CN adsorbed on Ru(10-11), surface cell area 0.93 nm²
functional: optB88-vdW//rev-vdW-DF2
remark: a forced packing, past saturation
coverage-dependent average formation energy per adsorbate, θ = 11.9 nm⁻², relative to CH4, NH3 and H2 in the gas phase: 2.49 eV
coverage-dependent average formation energy per adsorbate, θ = 15.1 nm⁻², relative to CH4, NH3 and H2 in the gas phase: 3.10 eV

adsorbed layer of Br atoms on Mo(111), surface cell area 1.2 nm²
functional: r²SCAN+rVV10//rev-vdW-DF2
adsorbate formation energy averaged over the layer, 10.0 nm⁻², with the chemical potential set by Br2(g): -2.41 eV

Si-terminated C49-TiSi2(021) (lattice parameters a < c < b) covered with atomic hydrogen, surface cell area 1.36 nm²
functional: optB88-vdW//rev-vdW-DF2
remark: not checked against measurements; lies above a mixture of thinner and denser layers in rev-vdW-DF2
adsorbate formation energy averaged over the layer, 7.4 nm⁻², with the chemical potential set by H2(g): -0.22 eV

adsorbed layer of N atoms on Ni(111), surface cell area 0.85 nm²
functional: optB88-vdW//rev-vdW-DF2
remark: not checked against measurements; the surface itself rearranges
adsorbate formation energy averaged over the layer, 9.4 nm⁻², with the chemical potential set by N2(g): -0.05 eV

adlayer of atomic Ru on Ru/Si-terminated CsCl-type RuSi(110), surface cell area 0.97 nm²
functional: r²SCAN+rVV10//rev-vdW-DF2
remark: not checked against measurements; the surface itself rearranges; lies above a mixture of thinner and denser layers in rev-vdW-DF2
adlayer formation energy per adsorbate at 12.3/nm², with bulk Ru as the reference state: 0.93 eV

CH3O adsorbed on Co(0001), surface cell area 0.85 nm²
functional: optB88-vdW//rev-vdW-DF2
remark: not checked against measurements; a forced packing, past saturation
coverage-dependent average formation energy per adsorbate, θ = 11.8 nm⁻², relative to CH4, H2O and H2 in the gas phase: 1.14 eV

overlayer of I atoms on hexagonal MoSi2(10-11) (Si termination), surface cell area 1.07 nm²
functional: rev-vdW-DF2
remark: not checked against measurements; the surface itself rearranges
adsorbate formation energy averaged over the layer, 0.9 nm⁻², with the chemical potential set by I2(g): -1.57 eV
adsorbate formation energy averaged over the layer, 1.9 nm⁻², with the chemical potential set by I2(g): -1.47 eV
adsorbate formation energy averaged over the layer, 2.8 nm⁻², with the chemical potential set by I2(g): -1.40 eV
adsorbate formation energy averaged over the layer, 3.7 nm⁻², with the chemical potential set by I2(g): -1.38 eV
adsorbate formation energy averaged over the layer, 4.7 nm⁻², with the chemical potential set by I2(g): -1.33 eV
adsorbate formation energy averaged over the layer, 6.6 nm⁻², with the chemical potential set by I2(g): -1.22 eV

an adlayer of NH on Si-terminated Mo3Si(110), 1.35 nm² cell
functional: r²SCAN+rVV10//rev-vdW-DF2
remark: not checked against measurements
integral formation energy per adsorbate at 0.7 nm⁻², NH3(g)/H2(g) references: -0.28 eV
integral formation energy per adsorbate at 3.0 nm⁻², NH3(g)/H2(g) references: -0.39 eV
integral formation energy per adsorbate at 5.9 nm⁻², NH3(g)/H2(g) references: -0.41 eV
integral formation energy per adsorbate at 8.9 nm⁻², NH3(g)/H2(g) references: -0.34 eV

Cl* adlayer on Si-terminated ZrSi2(021) (cell axes c < a < b), surface cell area 0.92 nm²
functional: r²SCAN+rVV10//rev-vdW-DF2
remark: not checked against measurements; the surface itself rearranges
adsorbate formation energy averaged over the layer, 8.7 nm⁻², with the chemical potential set by Cl2(g): -2.24 eV

an adlayer of Cp on Rh(111), 1.57 nm² cell
functional: RPBE//rev-vdW-DF2
remark: not checked against measurements; a forced packing, past saturation
integral formation energy per adsorbate at 3.8 nm⁻², CH4(g)/H2(g) references: 6.94 eV

SiH overlayer on ScSi(010) (mixed Sc/Si termination, c < a < b), surface cell area 1.16 nm²
functional: r²SCAN+rVV10//rev-vdW-DF2
remark: not checked against measurements; lies above a mixture of thinner and denser layers in rev-vdW-DF2
integral formation energy per adsorbate at 5.2 nm⁻², SiH4(g)/H2(g) references: -0.39 eV

acetylacetonate (acac) adlayer on Al/Ir-terminated IrAl(110), 1.79 nm² cell, acac: acetylacetonate
functional: r²SCAN+rVV10//rev-vdW-DF2
remark: not checked against measurements
coverage-dependent average formation energy per adsorbate, θ = 3.9 nm⁻², relative to CH4, H2O and H2 in the gas phase: 5.18 eV
coverage-dependent average formation energy per adsorbate, θ = 4.5 nm⁻², relative to CH4, H2O and H2 in the gas phase: 5.36 eV

adlayer of TaCp on Al-terminated Al3Ta(110), surface cell area 1.86 nm²
functional: optB88-vdW//rev-vdW-DF2
remark: not checked against measurements
adlayer formation energy per adsorbate at 0.5/nm², with bulk Ta, gaseous CH4 and gaseous H2 as reference states: 4.95 eV
adlayer formation energy per adsorbate at 1.1/nm², with bulk Ta, gaseous CH4 and gaseous H2 as reference states: 4.56 eV
adlayer formation energy per adsorbate at 2.7/nm², with bulk Ta, gaseous CH4 and gaseous H2 as reference states: 4.72 eV
adlayer formation energy per adsorbate at 4.3/nm², with bulk Ta, gaseous CH4 and gaseous H2 as reference states: 5.15 eV

an adlayer of atomic Cu on Cu(111), 0.9 nm² cell
functional: RPBE//rev-vdW-DF2
remark: not checked against measurements; lies above a mixture of thinner and denser layers in rev-vdW-DF2
adlayer formation energy per adsorbate at 4.4/nm², with bulk Cu as the reference state: 0.46 eV
adlayer formation energy per adsorbate at 6.7/nm², with bulk Cu as the reference state: 0.38 eV
adlayer formation energy per adsorbate at 8.9/nm², with bulk Cu as the reference state: 0.28 eV
adlayer formation energy per adsorbate at 11.1/nm², with bulk Cu as the reference state: 0.22 eV
adlayer formation energy per adsorbate at 13.3/nm², with bulk Cu as the reference state: 0.14 eV
adlayer formation energy per adsorbate at 15.5/nm², with bulk Cu as the reference state: 0.08 eV

adsorbed layer of H atoms on Ir(111), surface cell area 1.03 nm²
functional: rev-vdW-DF2
adsorbate formation energy averaged over the layer, 15.5 nm⁻², with the chemical potential set by H2(g): -0.44 eV
adsorbate formation energy averaged over the layer, 17.4 nm⁻², with the chemical potential set by H2(g): -0.40 eV
adsorbate formation energy averaged over the layer, 21.3 nm⁻², with the chemical potential set by H2(g): -0.34 eV
adsorbate formation energy averaged over the layer, 23.3 nm⁻², with the chemical potential set by H2(g): -0.30 eV

adlayer of Me-amd on Ni-terminated δ-Ni2Si(100) (axes b < a < c), 1.05 nm² cell, Me-amd: N,N'-dimethylacetamidinate
functional: r²SCAN+rVV10//rev-vdW-DF2
remark: not checked against measurements; the surface itself rearranges; a forced packing, past saturation
coverage-dependent average formation energy per adsorbate, θ = 4.8 nm⁻², relative to CH4, NH3 and H2 in the gas phase: 4.73 eV

Cp adsorbates on NbSi2(10-12) with Si termination, surface cell area 1.53 nm²
functional: optB88-vdW//rev-vdW-DF2
remark: not checked against measurements
integral formation energy per adsorbate at 0.7 nm⁻², CH4(g)/H2(g) references: 5.09 eV
integral formation energy per adsorbate at 1.3 nm⁻², CH4(g)/H2(g) references: 5.15 eV
integral formation energy per adsorbate at 2.0 nm⁻², CH4(g)/H2(g) references: 5.23 eV
integral formation energy per adsorbate at 2.6 nm⁻², CH4(g)/H2(g) references: 5.29 eV
integral formation energy per adsorbate at 3.3 nm⁻², CH4(g)/H2(g) references: 5.35 eV
integral formation energy per adsorbate at 3.9 nm⁻², CH4(g)/H2(g) references: 5.45 eV

CHC adsorbed on Ni/Si-terminated NiSi(111), surface cell area 1.16 nm²
functional: RPBE//rev-vdW-DF2
remark: not checked against measurements; the surface itself rearranges
integral formation energy per adsorbate at 2.6 nm⁻², CH4(g)/H2(g) references: 3.49 eV
integral formation energy per adsorbate at 4.3 nm⁻², CH4(g)/H2(g) references: 3.66 eV
integral formation energy per adsorbate at 5.2 nm⁻², CH4(g)/H2(g) references: 3.81 eV
integral formation energy per adsorbate at 6.0 nm⁻², CH4(g)/H2(g) references: 3.90 eV
integral formation energy per adsorbate at 6.9 nm⁻², CH4(g)/H2(g) references: 4.05 eV
integral formation energy per adsorbate at 9.5 nm⁻², CH4(g)/H2(g) references: 4.34 eV

N(CH3)2 adsorbed on Si/Ti-terminated Ti5Si3(0001), surface cell area 1.44 nm²
functional: RPBE//rev-vdW-DF2
remark: not checked against measurements; the surface itself rearranges; a forced packing, past saturation; its magnetic state may differ from rev-vdW-DF2's
coverage-dependent average formation energy per adsorbate, θ = 6.9 nm⁻², relative to CH4, NH3 and H2 in the gas phase: 3.52 eV

adsorbed CHC layer on Mo–N-terminated β-phase Mo2N(001), surface cell area 1.08 nm²
functional: r²SCAN+rVV10//rev-vdW-DF2
remark: not checked against measurements
integral formation energy per adsorbate at 0.9 nm⁻², CH4(g)/H2(g) references: 2.37 eV
integral formation energy per adsorbate at 1.9 nm⁻², CH4(g)/H2(g) references: 2.43 eV
integral formation energy per adsorbate at 3.7 nm⁻², CH4(g)/H2(g) references: 2.36 eV
integral formation energy per adsorbate at 5.6 nm⁻², CH4(g)/H2(g) references: 2.41 eV
integral formation energy per adsorbate at 6.5 nm⁻², CH4(g)/H2(g) references: 2.72 eV
integral formation energy per adsorbate at 7.4 nm⁻², CH4(g)/H2(g) references: 2.98 eV

an adlayer of NH on Si-terminated IrSi(011) (axes b < a < c), 1.57 nm² cell
functional: RPBE//rev-vdW-DF2
remark: not checked against measurements; lies above a mixture of thinner and denser layers in rev-vdW-DF2
integral formation energy per adsorbate at 2.5 nm⁻², NH3(g)/H2(g) references: 0.90 eV
integral formation energy per adsorbate at 5.1 nm⁻², NH3(g)/H2(g) references: 0.83 eV
integral formation energy per adsorbate at 7.6 nm⁻², NH3(g)/H2(g) references: 0.78 eV

an adlayer of atomic Br on Si-terminated tetragonal WSi2(112), 1.24 nm² cell
functional: r²SCAN+rVV10//rev-vdW-DF2
remark: not checked against measurements; the surface itself rearranges
adsorbate formation energy averaged over the layer, 5.6 nm⁻², with the chemical potential set by Br2(g): -1.97 eV
adsorbate formation energy averaged over the layer, 6.4 nm⁻², with the chemical potential set by Br2(g): -1.89 eV
adsorbate formation energy averaged over the layer, 8.0 nm⁻², with the chemical potential set by Br2(g): -1.71 eV
adsorbate formation energy averaged over the layer, 9.6 nm⁻², with the chemical potential set by Br2(g): -1.52 eV

OH adlayer on Si-terminated TaSi2(10-12), surface cell area 1.53 nm²
functional: rev-vdW-DF2
remark: not checked against measurements; the surface itself rearranges; may be far too high, as forms that rebuild the surface were set aside
integral formation energy per adsorbate at 13.8 nm⁻², H2O(g)/H2(g) references: -1.03 eV
integral formation energy per adsorbate at 17.7 nm⁻², H2O(g)/H2(g) references: -0.91 eV

N(CH3)2 adsorbed on Co/Si-terminated CoSi(100), surface cell area 1.17 nm²
functional: optB88-vdW//rev-vdW-DF2
remark: not checked against measurements; the surface itself rearranges; a forced packing, past saturation
coverage-dependent average formation energy per adsorbate, θ = 6.8 nm⁻², relative to CH4, NH3 and H2 in the gas phase: 2.10 eV

Co/Si-terminated CoSi2(110) with an adlayer of F atoms, surface cell area 1.21 nm²
functional: optB88-vdW//rev-vdW-DF2
remark: not checked against measurements; lies above a mixture of thinner and denser layers in rev-vdW-DF2
adsorbate formation energy averaged over the layer, 4.9 nm⁻², with the chemical potential set by F2(g): -3.83 eV

CHC adsorbed on Pt(111), surface cell area 1.29 nm²
functional: r²SCAN+rVV10//rev-vdW-DF2
remark: the surface itself rearranges; at best metastable in rev-vdW-DF2; may be far too high, as forms that rebuild the surface were set aside
integral formation energy per adsorbate at 7.0 nm⁻², CH4(g)/H2(g) references: 3.58 eV
integral formation energy per adsorbate at 7.8 nm⁻², CH4(g)/H2(g) references: 3.91 eV

an adlayer of SiCl on Si-terminated HfSi(210) (axes b < c < a), 1.07 nm² cell
functional: rev-vdW-DF2
remark: not checked against measurements; lies above a mixture of thinner and denser layers in rev-vdW-DF2
coverage-dependent average formation energy per adsorbate, θ = 5.6 nm⁻², relative to SiH4, HCl and H2 in the gas phase: -1.32 eV

Al/Ni-terminated NiAl(110) with an adlayer of I atoms, surface cell area 0.94 nm²
functional: RPBE//rev-vdW-DF2
remark: not checked against measurements
adsorbate formation energy averaged over the layer, 7.5 nm⁻², with the chemical potential set by I2(g): -0.77 eV
adsorbate formation energy averaged over the layer, 8.5 nm⁻², with the chemical potential set by I2(g): -0.66 eV